SnZrGe2Si2N8 (Pm), +3% biaxial strain in the (010) plane by r²SCANh => calculated bandgap energy 2.44 eV
PtSn3S5Se3 (Pm) by vdW-DF-cx => calculated bandgap energy 0.36 eV
body-centered cubic W by DFT-PBE => ρ_calc 18.94 g/cc, mean nearest-neighbour (NN) spacing 2.756 Å, a 3.183 Å, W-site bond length averaged over the 8 nearest neighbours 2.756 Å; vs measured: density 19.3 g/cm³ (bulk), a = 3.165 Å (cubic, 293 K, asymmetric X-ray film method)
Hg₃ZnTe₄ (P-4m2), +2.4% biaxial (001) strain at constant perpendicular cell length by PET-OMAD-S (machine-learned potential) (remark: without LO-TO splitting) => highest phonon wavenumber at q = 0 (without LO–TO splitting) 161 1/cm
La₄Ni₃O₁₀ (I4/mmm), +1.5% [001] uniaxial strain by revPBE => net spin moment 0.00 μ_B/atom
In₂NP (P-4m2) by SCAN => atomic volume 20.2 A^3/atom
Ga2PSb (P-4m2), on the lattice of Ga2AsSb by optB88-vdW (remark: without LO-TO splitting) => highest phonon wavenumber at q = 0 (without LO–TO splitting) 287 1/cm
ZrTiN2 (P-6m2) by SCAN => mean density of states in a window of roughly ±0.2 eV centred on E_F 0.276 states/eV per atom
BaPO₃ (I4/mmm) by DFT-PBEsol => atomic volume 13.0 A^3/atom
YHf₂Zr (P-6m2), P = 0.5 GPa by vdW-DF-C09 => mean density of states in a window of roughly ±0.2 eV centred on E_F 0.905 states/eV per atom, avg. Fermi velocity v_F 2.704 10⁵ m/s
RuNi₃Si₈ (Cmmm), -1% biaxial strain parallel to (001) by MACE-MPA-0 (machine-learned potential) => atomic volume 13.8 A^3/atom
Cd₂HgSe₃ (Imm2) by DFT-PBE => atomic volume 30.2 A^3/atom
W2MoSi6 (C222), +0.8% biaxial strain in the (100) plane by DFT-PBEsol => atomic volume 13.5 A^3/atom
GdRe₂B₂ (Fddd) by PBE+U => a 7.021 Å, cell length b 9.133 Å, c lattice constant 9.492 Å
Si₂GeSn (Cm), -0.5% biaxial strain parallel to (001) by DFT-PBE => atomic volume 25.0 A^3/atom
Hf₃ZrS₄Se₄ (P3m1) by GW (G0W0 from PBE) => calculated smallest valence-to-conduction band gap at the same k-point 1.298 eV
In₂AlPSb₂ (P3m1) by PW91 (remark: doubtful) => shear modulus (VRH average) 24.14 GPa, E_VRH 61.69 GPa, elastic stiffness coefficient c11 80.54 GPa, elastic stiffness coefficient c12 32.00 GPa, elastic stiffness coefficient c13 24.79 GPa, elastic stiffness coefficient c33 92.48 GPa
FeNbS₄ (P-6m2), +4.5% biaxial strain parallel to (0001) by rev-vdW-DF2 => lattice strain perpendicular to the (0001) planes -2.300 %
AuAsP₂O₇ (C2) by DFT-PBEsol => hole conductivity effective mass (directional harmonic mean) 2.045 mₑ
Ga₂SiTe (P3m1), +2% biaxial strain parallel to (0001) by PBE+D3(BJ) => atomic volume 26.7 A^3/atom
Cu₆Ir₃Pt (P-6m2), +2.4% biaxial (0001) strain at constant perpendicular cell length by PET-OMAD-S (machine-learned potential) => strain energy per atom 23.54 meV per atom, mean in-plane stress σ_∥ (positive = tensile) 11.28 GPa
CsCl-type MgY by DFT (LDA) (remark: without LO-TO splitting) => highest phonon wavenumber at q = 0 (without LO–TO splitting) 234 1/cm
Tl6AsSbO6 (Cm), at 1 GPa by HSE06@PBE => calculated bandgap energy 1.99 eV
WMoSeTe₃ (P3m1), -3% biaxial strain parallel to (0001) by rev-vdW-DF2 => mean in-plane stress σ_∥ (positive = tensile) -5.626 GPa
RbInTe₂ (I4/mcm) by DFT-PBE (remark: doubtful: it includes the strain energy of another functional's geometry) => E_f -0.71 eV atom⁻¹
ZrTi₅ (P-6m2), P = 20 GPa by DFT-PBEsol => mean density of states in a window of roughly ±0.2 eV centred on E_F 0.912 states/eV per atom
Ga₂AlAs₃ (P3m1) by PET-MAD-S 1.6 (machine-learned potential) (remark: without LO-TO splitting) => highest phonon wavenumber at q = 0 (without LO–TO splitting) 367 1/cm
HfZrVN₃ (P-3m1) by revPBE (remark: doubtful: it includes the strain energy of another functional's geometry) => E_f -1.28 eV atom⁻¹
Ru2PtNi (P2/m), on the lattice of Fe2PtNi by DFT-PBE => mean density of states in a window of roughly ±0.2 eV centred on E_F 1.396 states/eV per atom, avg. Fermi velocity v_F 3.277 10⁵ m/s, max. atomic spin moment m_s 0.000 μB
TaVSe₅ (Pm), +2% biaxial strain parallel to (001) by PET-OMat-S+D3(BJ) (machine-learned potential) => strain energy per atom 2.106 meV per atom, mean in-plane stress σ_∥ (positive = tensile) 0.598 GPa
BaLi₄La (F-43m) by DFT-PBE => mean density of states in a window of roughly ±0.2 eV centred on E_F 1.138 states/eV per atom
hcp Y (P63/mmc), +1.5% uniaxial strain along [11-20], other dimensions held by PET-OMat-S (machine-learned potential) (remark: without LO-TO splitting) => highest phonon wavenumber at q = 0 (without LO–TO splitting) 143 1/cm